Simulation summary

r²SCAN run on SrPtTeO6 in P312 finished: mean longitudinal polar phonon = 48 meV
r2SCAN+rVV10 and r2SCAN run on Al2CaTe4 in P4/nbm finished: mean longitudinal polar phonon = 25 meV
r²SCAN run on La3S6Sc in Pnnm finished: mean longitudinal polar phonon = 36 meV
r2SCAN+rVV10 and r2SCAN run on CsHoSe3Zn in Cmcm finished: mean longitudinal polar phonon = 21 meV
r2SCAN+U+rVV10 and r2SCAN+U run on nickel dioxide in P6_3mc finished: mean longitudinal polar phonon = 85 meV
r2SCAN+rVV10 and r2SCAN run on HfSeS in P3m1 finished: mean longitudinal polar phonon = 28 meV
r²SCAN run on spinel CdO4Rh2 finished: mean longitudinal polar phonon = 53 meV
r²SCAN run on PoO2 in Fm-3m finished: mean longitudinal polar phonon = 64 meV